Calculated properties

With r²SCAN on r²SCAN+rVV10 geometries, we obtain for a proton bound to O at the 180° domain wall on (100) in tetragonal PbTiO3 (with a and b clamped to SrTiO3, charge +1, defect at (0.5, 0, 0.5) of the non-polar parent's cell, one defect per 65 Å² of wall) (remark: not checked against measurements; uncorrected for its images' field, which can attract the wall) a domain-wall binding energy of the defect (positive = bound) of 0.240 eV and an absolute energy difference between the two domains of 0.001 eV.

With HSE06 on r²SCAN+rVV10 geometries, we obtain for substitutional nitrogen at the O site in the 180° polarization domain wall lying on (100) in Pca2_1 Hf0.5Zr0.5O2 (with the tetragonal pattern kept and the polar layers in register, cations ordered in planes that alternate along c, charge -1, defect at (0.25, 0.75, 0.25) of the non-polar parent's cell, 3-fold O site, one defect per 51 Å² of wall) (remark: not checked against measurements; the fixed cell favours places midway through a step; uncorrected for its images' field, which can attract the wall) a domain-wall binding energy of the defect (positive = bound) of -0.035 eV.

With r²SCAN on r²SCAN+rVV10 geometries, we obtain for Zn_Al substitutional defect at the 180° DW on (11-20) in wz-AlN (the armchair inversion boundary, charge -1, one defect per 107 Å² of wall) (remark: not checked against measurements; uncorrected for its images' field, which can attract the wall) a domain-wall binding energy of the defect (positive = bound) of 0.016 eV and an absolute energy difference between the two domains of 0.000 eV.

With PBEsol on r²SCAN+rVV10 geometries, we obtain for the iron impurity occupying the titanium site at a head-to-tail 90° domain wall parallel to (101) in the tetragonal phase of PbTiO3 (charge -1, defect at (0.5, 0.5, 0.5) of the non-polar parent's cell, one defect per 89 Å² of wall) (remark: not checked against measurements; the periodic cell distorts the wall's potential step; uncorrected for its images' field, which can attract the wall) a domain-wall binding energy of the defect (positive = bound) of 0.039 eV and an absolute energy difference between the two domains of 0.003 eV.

Calculations on N_O at the 180° domain wall parallel to (100) in the tetragonal phase of PbTiO3 (with a and b clamped to SrTiO3, charge -1, defect at (0.5, 0, 0.5) of the non-polar parent's cell, one defect per 65 Å² of wall) with PBEsol on r²SCAN+rVV10 geometries (remark: not checked against measurements; uncorrected for its images' field, which can attract the wall) yield a domain-wall binding energy of the defect (positive = bound) of 0.048 eV and an absolute energy difference between the two domains of 0.000 eV.

Calculations on Mg in place of Al paired with Hf in place of Al at the 180° domain wall on (21-30) in wurtzite AlN (an IDB* with a kink every 2½ cells, whose step moves those kinks, charge 0, defect at (0.333, 0.667, 0) and (-0.333, 0.333, -0.5) of the non-polar parent's cell, one defect per 82 Å² of wall) with r²SCAN on r²SCAN+rVV10 geometries (remark: not checked against measurements) yield a domain-wall binding energy of the defect (positive = bound) of 0.039 eV and an absolute energy difference between the two domains of 0.077 eV.

Calculations on a proton bound to O at the 180° domain wall on (11-20) in R3c LiNbO3 (the Y wall, charge +1, defect at (0.875, 0.25, 0.625) of the non-polar parent's rhombohedral cell, one defect per 82 Å² of wall) with LDA on r²SCAN+rVV10 geometries (remark: not checked against measurements; uncorrected for its images' field, which can attract the wall) yield a domain-wall binding energy of the defect (positive = bound) of 0.060 eV and an absolute energy difference between the two domains of 0.003 eV.

Calculations on (Ca_Hf, V_O) defect pair at the 180° domain wall parallel to (010) in the polar orthorhombic Pca2₁ phase of Hf0.5Zr0.5O2 (with the tetragonal pattern reversed and the polar layers in register, which is locally Pbca, cations ordered in planes that alternate along c, charge 0, defect at (0, 0, 0) and (0.25, -0.25, 0.25) of the non-polar parent's cell, 3-fold O site, one defect per 53 Å² of wall) with r²SCAN on r²SCAN+rVV10 geometries (remark: not checked against measurements) yield a domain-wall binding energy of the defect (positive = bound) of 0.090 eV and an absolute energy difference between the two domains of 0.000 eV.

With PBEsol on r²SCAN+rVV10 geometries, we obtain for substitutional lanthanum at the Hf site in the 180° polarization domain wall lying on (010) in Pca2_1 Hf0.5Zr0.5O2 (with the tetragonal pattern reversed and the polar layers in register, which is locally Pbca, cations ordered in planes that alternate along c, charge -1, defect at (0, 0, 0) of the non-polar parent's cell, one defect per 53 Å² of wall) (remark: not checked against measurements; uncorrected for its images' field, which can attract the wall) a domain-wall binding energy of the defect (positive = bound) of 0.071 eV and an absolute energy difference between the two domains of 0.000 eV.

With PBEsol on r²SCAN+rVV10 geometries, we obtain for substitutional lanthanum at the Hf site in the 180° polarization domain wall lying on (100) in Pca2_1 HfO2 (with the tetragonal pattern reversed and the polar layers in register, charge -1, defect at (0, 0, 0) of the non-polar parent's cell, one defect per 51 Å² of wall) (remark: not checked against measurements; uncorrected for its images' field, which can attract the wall) a domain-wall binding energy of the defect (positive = bound) of 0.390 eV and an absolute energy difference between the two domains of 0.003 eV.

Calculations on (Si_Hf, V_O) defect pair at the 180° domain wall parallel to (010) in the polar orthorhombic Pca2₁ phase of HfO2 (with the tetragonal pattern reversed and the polar layers in register, which is locally Pbca, charge 0, defect at (0, 0, 0) and (0.25, -0.25, -0.25) of the non-polar parent's cell, 3-fold O site, one defect per 53 Å² of wall) with PBEsol on r²SCAN+rVV10 geometries (remark: not checked against measurements; the defect partly reverses its neighbours) yield a domain-wall binding energy of the defect (positive = bound) of -0.020 eV and an absolute energy difference between the two domains of 0.137 eV.

With PBEsol on r²SCAN+rVV10 geometries, we obtain for the magnesium–oxygen vacancy pair (Mg on the Ti site) located at the 180° (100) domain boundary in tetragonal PbTiO3 (with a and b clamped to SrTiO3, charge 0, defect at (0.5, 0.5, 0.5) and (0.5, 0.5, 0) of the non-polar parent's cell, one defect per 65 Å² of wall) (remark: not checked against measurements; the defect partly reverses its neighbours) a domain-wall binding energy of the defect (positive = bound) of 0.070 eV and an absolute energy difference between the two domains of 0.202 eV.

Calculations on Al in place of Hf at the 180° domain wall on (010) in polar orthorhombic (Pca21) Hf0.5Zr0.5O2 (with the tetragonal pattern kept and the polar layers in register, cations ordered in planes that alternate along c, charge -1, defect at (0, 0, 0) of the non-polar parent's cell, one defect per 53 Å² of wall) with r²SCAN+rVV10 (remark: not checked against measurements; the wall slides freely from some places; the wall is held partway through a step, so it depends on the defects' spacing; uncorrected for its images' field, which can attract the wall) yield a domain-wall binding energy of the defect (positive = bound) of 0.382 eV.

With LDA on r²SCAN+rVV10 geometries, we obtain for Sr_Al substitutional defect at the 180° DW on (10-10) in wz-AlN (the zigzag inversion boundary IDB*, charge -1, one defect per 93 Å² of wall) (remark: not checked against measurements; a deeper place may be missing; uncorrected for its images' field, which can attract the wall) a domain-wall binding energy of the defect (positive = bound) of 0.082 eV.

With LDA on r²SCAN+rVV10 geometries, we obtain for a missing O atom at the (010) 180° domain wall of ferroelectric orthorhombic HfO2 (space group Pca2₁) (with the tetragonal pattern reversed and the polar layers in register, which is locally Pbca, charge 0, defect at (0.25, 0.75, 0.25) of the non-polar parent's cell, 3-fold O site, one defect per 53 Å² of wall) (remark: not checked against measurements) a domain-wall binding energy of the defect (positive = bound) of 0.016 eV and an absolute energy difference between the two domains of 0.000 eV.

Calculations on substitutional gadolinium at the Hf site in the 180° polarization domain wall lying on (100) in Pca2_1 HfO2 (with the tetragonal pattern kept and the polar layers in register, charge -1, defect at (0, 0, 0) of the non-polar parent's cell, one defect per 51 Å² of wall) with HSE06 on r²SCAN+rVV10 geometries (remark: not checked against measurements; the fixed cell favours places midway through a step; uncorrected for its images' field, which can attract the wall) yield a domain-wall binding energy of the defect (positive = bound) of 0.096 eV.

With LDA on r²SCAN+rVV10 geometries, we obtain for Fe in place of Ti at the 180° domain wall on (100) in tetragonal BaTiO3 (with a and b clamped to SrTiO3, charge -1, defect at (0.5, 0.5, 0.5) of the non-polar parent's cell, one defect per 65 Å² of wall) (remark: not checked against measurements; uncorrected for its images' field, which can attract the wall) a domain-wall binding energy of the defect (positive = bound) of 0.005 eV and an absolute energy difference between the two domains of 0.000 eV.

With PBEsol on r²SCAN+rVV10 geometries, we obtain for a vacancy of O at the 180° domain wall on (010) in polar orthorhombic (Pca21) Hf0.5Zr0.5O2 (with the tetragonal pattern reversed and the polar layers in register, which is locally Pbca, cations ordered in planes that alternate along c, at +1% biaxial strain across the polar axis, charge 0, defect at (0.25, 0.75, 0.25) of the non-polar parent's cell, 3-fold O site, one defect per 53 Å² of wall) (remark: not checked against measurements) a domain-wall binding energy of the defect (positive = bound) of 0.017 eV and an absolute energy difference between the two domains of 0.000 eV.

Calculations on the Ag_Li point defect in R3c LiNbO3, located at the 180° domain wall with wall plane (11-20) (the Y wall, charge 0, defect at (0.25, 0.25, 0.25) of the non-polar parent's rhombohedral cell, one defect per 82 Å² of wall) with LDA on r²SCAN+rVV10 geometries (remark: not checked against measurements) yield a domain-wall binding energy of the defect (positive = bound) of 0.119 eV and an absolute energy difference between the two domains of 0.004 eV.

Calculations on substitutional tantalum at the Hf site in the 180° polarization domain wall lying on (100) in Pca2_1 Hf0.5Zr0.5O2 (with the tetragonal pattern reversed and the polar layers in register, cations ordered in planes that alternate along c, charge +1, defect at (0, 0, 0) of the non-polar parent's cell, one defect per 51 Å² of wall) with HSE06 on r²SCAN+rVV10 geometries (remark: not checked against measurements; uncorrected for its images' field, which can attract the wall) yield a domain-wall binding energy of the defect (positive = bound) of 0.084 eV and an absolute energy difference between the two domains of 0.007 eV.

With PBEsol on r²SCAN+rVV10 geometries, we obtain for C_N substitutional defect at the 180° DW on (10-10) in wz-AlN (the zigzag inversion boundary IDB*, charge -1, one defect per 93 Å² of wall) (remark: not checked against measurements; uncorrected for its images' field, which can attract the wall) a domain-wall binding energy of the defect (positive = bound) of 0.026 eV and an absolute energy difference between the two domains of 0.000 eV.

With r²SCAN+rVV10, we obtain for substitutional erbium at the Hf site in the 180° polarization domain wall lying on (010) in Pca2_1 Hf0.5Zr0.5O2 (with the tetragonal pattern reversed and the polar layers in register, which is locally Pbca, cations ordered in planes that alternate along c, charge -1, defect at (0, 0, 0) of the non-polar parent's cell, one defect per 53 Å² of wall) (remark: not checked against measurements; uncorrected for its images' field, which can attract the wall) a domain-wall binding energy of the defect (positive = bound) of 0.042 eV and an absolute energy difference between the two domains of 0.000 eV.

With LDA on r²SCAN+rVV10 geometries, we obtain for (Al_Zr, V_O) defect pair at the 180° domain wall parallel to (010) in the polar orthorhombic Pca2₁ phase of ZrO2 (with the tetragonal pattern kept and the polar layers in register, charge +1, defect at (0, 0, 0) and (-0.25, -0.25, 0.25) of the non-polar parent's cell, 3-fold O site, one defect per 54 Å² of wall) (remark: not checked against measurements; the wall slides freely from some places; uncorrected for its images' field, which can attract the wall) a domain-wall binding energy of the defect (positive = bound) of 0.991 eV.

Calculations on Ta in place of Hf paired with N in place of O at the 180° domain wall on (010) in polar orthorhombic (Pca21) HfO2 (with the tetragonal pattern kept and the polar layers in register, charge 0, defect at (0, 0, 0) and (0.25, -0.25, 0.25) of the non-polar parent's cell, 3-fold O site, one defect per 53 Å² of wall) with HSE06 on r²SCAN+rVV10 geometries (remark: not checked against measurements) yield a domain-wall binding energy of the defect (positive = bound) of 0.106 eV and an absolute energy difference between the two domains of 0.492 eV.